According to r2SCAN-L, Co2Zn2Ge in P-3m1 has a volume of 13.5 Å3/atom.